{"formula": "Ti-Nb-In compound Ti4NbIn5", "sg": "P4/mmm", "xc": "DFT-r2SCAN", "computed energy band gap [eV]": 0.00}
{"formula": "Y-Cu-Ag compound Y4Cu3Ag", "sg": "Pmmm", "xc": "DFT-r2SCAN", "spectral width of the hyperbolic regime [eV]": 0.00, "average interband dielectric loss factor ε″ over the 800–2500 nm band": 29}
{"formula": "IrGa2", "sg": "Cmcm", "xc": "DFT-r2SCAN", "shear elastic modulus [GPa]": 83.0, "Young's modulus (Y) [GPa]": 216, "Poisson ratio": 0.30, "theoretical density [g/cm³]": 12, "K [GPa]": 180, "universal elastic anisotropy index": 0.26}
{"formula": "YO(NO3)", "sg": "Pcca", "xc": "r²SCAN+rVV10 shifted to the HSE06 gap", "n (E ∥ a, λ = 589 nm)": 1.82, "real part of the refractive index for E ∥ b at 589 nm": 1.97, "index of refraction along c at a wavelength of 589 nm": 1.82}